According to HSE06 hybrid DFT, a nickel interstitial in monoclinic hafnium oxide (charge +1, spin 1/2, about Ci symmetry, nucleus: Hf with 7 O at 2.03 to 2.28 Å, 4.72 Å from the atom with the most spin, mean of 2 alike) (remark: hardly checked against measurements for such a metal; the isotropic part lacks core polarization) has a ¹⁷⁷Hf principal hyperfine coupling constant (smallest in magnitude) of -1.14 MHz, an intermediate-magnitude principal value of the ¹⁷⁷Hf hyperfine tensor of -1.17 MHz and a principal component of A(¹⁷⁷Hf) with the largest absolute value of -1.19 MHz.